Computed values

Formula, Space group, Case, Functional, Result
CoNi2Si6, Immm, -0.5% biaxial strain parallel to (001), MACE-MPA-0 (machine-learned potential), mean atomic volume 13 Å³ per atom
CoRuAl2, P4/mmm, -1.5% [001] uniaxial strain, MACE-MPA-0 (machine-learned potential), strain energy 2.796 meV/atom; axial stress under uniaxial loading (tensile positive) -4.864 GPa